Simulation summary

| Crystal | Space group | Functional | Remark | Energy of mixing ΔE_mix (reference states: Ca2SnBi and Ba2SnBi, both in space group P4/mmm) [meV atom⁻¹] |
|---|---|---|---|---|
| Ba-Ca-Sn-Bi compound BaCaSnBi | Pmmm, #47 | HSE06 | doubtful: the cell and its end members may not have kept one structure | 51.98 |